Within r2SCAN+rVV10, triclinic C14H9Cl2NO5 [P-1, #2] is found to have an electron mass (at 16° from a) of 19 m_e and an electron mass (at 10° from [10−1]) of 46 m_e.

tetragonal K2Cs2OBr2 [I4/mmm, #139] was studied in r2SCAN+rVV10, where its electron mass (in the ab plane) equals 0.39 m_e and its electron mass (along c) equals 0.45 m_e.

Within r2SCAN+U, triclinic FeV2P3O12 [P-1, #2] is found to have an electron mass (at 19° from the normal to the ab plane) of 12 m_e, an electron mass (at 19° from a) of 16 m_e and an electron mass (at 23° from the normal to the ac plane) of 21 m_e.

Within r2SCAN, tetragonal Zn2AcPN4 [I-42m, #121] is found to have an electron mass (in the ab plane) of 0.27 m_e and an electron mass (along c) of 0.30 m_e.

triclinic lanthanum cobalt rhenium oxide (La5CoRe3O16) [P-1, #2] was studied in r2SCAN+U, where its electron mass (at 23° from [1−10]) equals 6.1 m_e, its electron mass (at 12° from [11−1]) equals 14 m_e and its electron mass (at 29° from the normal to the bc plane) equals 20 m_e.

tetragonal C9H8N4 [P42/n, #86] was studied in r2SCAN+rVV10, where its electron mass (in the ab plane) equals 1.8 m_e and its electron mass (along c) equals 3.7 m_e.

monoclinic C2H3N5O2 [P21/c, #14] was studied in r2SCAN+rVV10, where its electron mass (along b) equals 3.1 m_e.

Within r2SCAN+U, trigonal CrYSeO6 [P-31c, #163] is found to have an electron mass (in the ab plane) of 2.2 m_e and an electron mass (along c) of 1.4 m_e.

Within r2SCAN, PbDyCuSe3 [Pnma] is found to have an electron mass (along b) of 0.46 m_e, an electron mass (along c) of 0.47 m_e and an electron mass (along a) of 1.8 m_e.

Tl3LaY2Te6 [C2/m] was studied in r2SCAN+rVV10, where its electron mass (along a) equals 0.45 m_e, its electron mass (along b) equals 0.61 m_e and its electron mass (normal to the ab plane) equals 3.0 m_e.

Within r2SCAN+rVV10, monoclinic thallium neodymium samarium selenide (Tl2NdSmSe4) [P2/m, #10] is found to have an electron mass (along a) of 0.54 m_e, an electron mass (along b) of 0.60 m_e and an electron mass (normal to the ab plane) of 4.7 m_e.

Within r2SCAN, AgBO2 [Cc] is found to have an electron mass (at 37° from a) of 0.64 m_e, an electron mass (along b) of 0.85 m_e and an electron mass (at 37° from the normal to the ab plane) of 1.3 m_e.

Within r2SCAN+U, YCrTaO6 [P-31c] is found to have an electron mass (in the ab plane) of 1.6 m_e and an electron mass (along c) of 2.6 m_e.

monoclinic sodium gallium rhodium oxide (Na3Ga2RhO6) [C2/m, #12] was studied in r2SCAN, where its electron mass (at 4° from the normal to the bc plane) equals 2.5 m_e, its electron mass (along b) equals 3.9 m_e and its electron mass (at 4° from c) equals 4.7 m_e.

Within r2SCAN+rVV10, Ba5Ge2Te2 [Cmce] is found to have an electron mass (along c) of 0.63 m_e, an electron mass (along b) of 0.71 m_e and an electron mass (along a) of 2.3 m_e.

monoclinic rubidium chromium protactinium oxide (RbCr2PaO8) [C2/m, #12] was studied in r2SCAN, where its electron mass (along a) equals 1.3 m_e, its electron mass (along b) equals 2.4 m_e and its electron mass (along c) equals 30 m_e.

orthorhombic cesium erbium zinc telluride (CsErZnTe3) [Cmcm, #63] was studied in r2SCAN+rVV10, where its electron mass (along a) equals 0.20 m_e, its electron mass (along c) equals 1.1 m_e and its electron mass (along b) equals 7.0 m_e.

Within r2SCAN, monoclinic PdSe2O6 [P21/c, #14] is found to have an electron mass (at 14° from the normal to the ab plane) of 1.4 m_e, an electron mass (along b) of 1.6 m_e and an electron mass (at 14° from a) of 1.9 m_e.

triclinic C10H10N4S [P-1, #2] was studied in r2SCAN+rVV10, where its electron mass (at 27° from [110]) equals 1.8 m_e, its electron mass (at 28° from [1−10]) equals 3.6 m_e and its electron mass (at 7° from [011]) equals 4.8 m_e.

Within r2SCAN+U+rVV10, Mn2SiO3(OH)2·H2O [Pca21] is found to have an electron mass (along c) of 0.43 m_e, an electron mass (along a) of 0.44 m_e and an electron mass (along b) of 0.47 m_e.

Within r2SCAN, monoclinic Al2Ge2O7 [C2/c, #15] is found to have an electron mass (at 12° from the normal to the ab plane) of 0.39 m_e, an electron mass (at 12° from a) of 0.42 m_e and an electron mass (along b) of 0.43 m_e.

orthorhombic AgTlTeO3 [Iba2, #45] was studied in r2SCAN+rVV10, where its electron mass (along c) equals 0.62 m_e, its electron mass (along a) equals 0.63 m_e and its electron mass (along b) equals 0.79 m_e.

Within r2SCAN+rVV10, RbMgRuCl6 [P312] is found to have an electron mass (in the ab plane) of 22 m_e.

TlNi2S3 [R-3m] was studied in r2SCAN, where its electron mass (in the ab plane) equals 0.40 m_e and its electron mass (along c) equals 0.98 m_e.